Simulation summary

Ba2MnInS5 (#36) by r²SCAN+rVV10 => bulk modulus 46 GPa
Ca4LaSe5 (I4/mmm) by r²SCAN+rVV10 => bulk modulus 58 GPa
LaAu2In (#194) by r2SCAN meta-GGA => bulk modulus 87 GPa
BaCa2S3 (#164) by r²SCAN+rVV10 => bulk modulus 56 GPa
ZnInVF6 (C2) by r²SCAN+U => bulk modulus 38 GPa
BaAgF4 (#63) by r2SCAN meta-GGA => bulk modulus 38 GPa
CrPS (#198) by r2SCAN meta-GGA => bulk modulus 107 GPa
La4Pd3Au5 (Pm) by r2SCAN meta-GGA => bulk modulus 84 GPa